Computed values

Formula  Symmetry  Case  Functional  Remark  Result
YCuSi  P-6m2, no. 187  -  PBEsol  doubtful: it relaxed to a cell whose proportions differ from the given one's by over 8%  E_f -0.70 eV/atom
Sc2Bi  P4/nmm, no. 129  -  r2SCAN  -  a 4.300 Å; c lattice constant 7.964 Å; crystallographic density Dx 6.741 g/cm3; average nearest-neighbor distance ⟨dNN⟩ 3.019 Å; mean nearest-neighbour (NN) distance of bismuth for a coordination number of 9 3.087 Å
Ti2V2GaS8  Imm2, no. 44  (110) surface, 9.7 Å thin film  HSE06  doubtful: it includes the strain energy of another functional's geometry  surface energy per unit area 0.30 J/m²
BaCo2F6  P-31m  (11-20) surface, 10.6 Å film  r²SCAN+rVV10  -  net spin moment 0.67 Bohr magnetons per atom
TaPd8  I4/mmm  (100) surface, 8.2 Å film  HSE06  -  WF 4.69 eV
LaPdBi2  P4/nmm  -  r2SCAN  -  V/N 27.6 Å³ per atom
YRh2Sn  I4/mmm, no. 139  (100) surface, 6.7 Å thin film  LDA  doubtful: it includes the strain energy of another functional's geometry  surface energy per unit area 1.50 J/m²
Cs2KInBr4  I4/mmm, no. 139  -  r2SCAN  -  E_f -1.74 eV/atom
Ta5Mo2  -  (0001)-oriented film, thickness ≈ 13 Å, indexed as {111} in the underlying cubic cell, Nb substituted for the outermost Ta  HSE06  -  electronic density of states near the Fermi level (within about 0.2 eV) 0.929 states/eV per atom
Ta2WVS8  Pmm2, no. 25  -  PBEsol+DMFT  -  largest paramagnetic-state d-shell local moment at long times 0.907 μB; largest instantaneous d-electron local moment 1.962 μB
vanadium(V) oxyfluoride (VOF3)  -  neutral vacancy on the O sublattice (v_O) in a sheet, 40-site supercell  PBEsol  -  net magnetic moment of the simulation cell (spin only) 2 μB
AuSn4  -  (010) film, about 12 Å thick, with Sb for the outermost Sn  r2SCAN  doubtful  electronic density of states near the Fermi level (within about 0.2 eV) 0.588 states/eV per atom
marcasite-type ruthenium dinitride  -  B dopant on a N site (B_N), 1/16 substitution  r2SCAN  -  electronic density of states near the Fermi level (within about 0.4 eV) 0.415 states/eV per atom
Ti6CuRhPt4  I4/mmm, no. 139  -  vdW-DF3-opt1  -  V/N 14.7 Å³ per atom
Ga3Al2N2P3  Cm, no. 8  -  r2SCAN  -  harmonic mean of the directional hole effective masses 0.409 m_e
Na6Np2O7N  Cm, no. 8  dopant pair: middle  MS-B86bl  -  net magnetic moment of the simulation cell (spin only) 6 μB; largest atomic spin magnetic moment 2.078 μB
AgBi3Te4  I4/mmm, no. 139  -  r²SCAN+D3(BJ)-ATM  -  electronic density of states near the Fermi level (within about 0.4 eV) 0.478 states/eV per atom
CsCrSe2  R-3m, no. 166  (11-20) surface, 3.9 Å thin film  r²SCAN+rVV10  doubtful: it includes the strain energy of another functional's geometry  surface energy per unit area 0.36 J/m²
Al2Si2TeSe  P2/m, no. 10  -  r²SCAN+rVV10  -  mean nearest-neighbour (NN) distance of tellurium for a coordination number of 3 2.644 Å; mean nearest-neighbour (NN) distance of selenium for a coordination number of 3 2.457 Å
LaRuPbSi  P2_1/m, no. 11  -  PBEsol  -  electronic density of states near the Fermi level (within about 0.4 eV) 0.465 states/eV per atom
Ta6WMo5  Immm, no. 71  -  r²SCAN+SOC  -  computed band gap 0.00 eV
Hf3Ge3N8  C2, no. 5  Al dopant on a Ge site (Al_Ge) (site 1 of 2), 1/6 substitution  AM05  -  net magnetic moment of the simulation cell (spin only) 0.934 μB; largest atomic spin magnetic moment 0.114 μB
ordered PtS0.5Se1.5  Cm, no. 8  two-dimensional crystal, 1 monolayer  rVV10  -  cleaving energy 0.50 J/m²
V5Cr4Ni  P4/mmm, no. 123  -  r2SCAN  -  V/N 12.1 Å³ per atom